* BaRh2Ge2 (space group I4/mmm), As substituting for Ge, 25% As: rev-vdW-DF2 electronic density of states near the Fermi level (within about 0.4 eV) 0.450 states/eV per atom
* Mg3ZrCu4 (space group R-3m): BEEF-vdW electronic density of states near the Fermi level (within about 0.4 eV) 0.456 states/eV per atom
* Hf5Te4 (space group I4/m), iridium replacing hafnium (13-fold site), 1/15 substitution: DFT (PBEsol) electronic density of states near the Fermi level (within about 0.4 eV) 0.595 states/eV per atom
* Zr2SiGe (space group Pmc21): DFT (LDA) electronic density of states near the Fermi level (within about 0.4 eV) 0.316 states/eV per atom